DFT results

formula  space group  theory  E_form [eV atom⁻¹]
phenakite-type Be₂GeO₄  -  DFT (r2SCAN)  -2.48
hexagonal V₅Ge₃N  P6₃/mcm  DFT (r2SCAN)  -0.61